## clinopyroxene NaTiSi2O6, neutral O vacancy (site 2 of 3), 40-atom cell, from the pure elements
PBE results
remark: doubtful
formation energy E_f: 5.57 eV

## hexagonal InScO3 (space group P6_3/mmc, No. 194), neutral interstitial O, 30-atom cell, from the pure elements
MACE-MPA-0 (machine-learned potential) results
formation energy E_f: 1.07 eV

## tetragonal ordered Ge0.5Si2.5N4 (space group I-4, No. 82), neutral Si vacancy (site 2 of 2), 28-atom cell, from the pure elements
PBEsol results
remark: doubtful: it includes the strain energy of another functional's geometry
formation energy E_f: 10.74 eV

## orthorhombic ordered Ta0.75Nb0.25N (space group Cmm2, No. 35), neutral Ta vacancy (site 1 of 2), 32-atom cell, from the pure elements
r2SCAN results
formation energy E_f: 3.78 eV

## M'-type YTaO4, neutral Ta vacancy, 24-atom cell, from the pure elements
PBE results
formation energy E_f: 17.04 eV

## Ge3N4 (space group I-43d), neutral Cu interstitial, 28-atom cell, Ge-rich
MACE-MPA-0 (machine-learned potential) results
formation energy E_f: 3.60 eV

## orthorhombic ScPdSb (space group Imm2, No. 44), neutral Sb-on-Sc antisite, under +0.75% of biaxial strain in the (110) plane (on the ordered crystal's own axes), 24-atom cell, from the pure elements
PBEsol results
formation energy E_f: 2.94 eV

## orthorhombic Ga4P3N (space group Amm2, No. 38), neutral Ga-on-P antisite (site 1 of 2), 32-atom cell, from the pure elements
LDA results
formation energy E_f: 2.58 eV

## trigonal CaMn2Te3 (space group P-3m1, No. 164), neutral Te vacancy (next to 3 Ca and 3 Mn), 24-atom cell, from the pure elements
SevenNet-0 (machine-learned potential) results
remark: not the ground state
formation energy E_f: 2.62 eV

## tetragonal ordered ZrGe0.5Si0.5O4 (space group I-4, No. 82), neutral Zr vacancy (site 1 of 2), 24-atom cell, from the pure elements
SevenNet-l3i5 (machine-learned potential) results
formation energy E_f: 16.13 eV

## trigonal ordered Ga0.625Al0.375As (space group P3m1, No. 156), neutral Ga vacancy (site 4 of 5), 48-atom cell, from the pure elements
PBEsol results
remark: doubtful: it includes the strain energy of another functional's geometry
formation energy E_f: 3.31 eV

## rhombohedral ordered Cd0.5Hg0.5Te (space group R3m, No. 160), neutral Hg vacancy (site 1 of 2), 32-atom cell, from the pure elements
PET-MAD-S 1.6 (machine-learned potential) results
formation energy E_f: 1.51 eV

## ZnSiO3 (space group R32), neutral Si-on-Zn antisite, 40-atom cell, from the pure elements
PBE results
remark: doubtful: it includes the strain energy of another functional's geometry
formation energy E_f: 2.05 eV

## triclinic ordered Cd0.5Zn0.5S0.2Te0.8 (space group P1, No. 1), neutral Zn vacancy (site 5 of 5), 40-atom cell, from the pure elements
LDA results
remark: doubtful
formation energy E_f: 1.90 eV

## scheelite-type AgReO4, neutral interstitial Cu atom, 24-atom cell, from the pure elements
LAK results
remark: doubtful: it includes the strain energy of another functional's geometry
formation energy E_f: 2.04 eV

## hexagonal CaGaGe (space group P6_3/mmc, No. 194), neutral Ge vacancy, 36-atom cell, from the pure elements
PBEsol results
formation energy E_f: 1.59 eV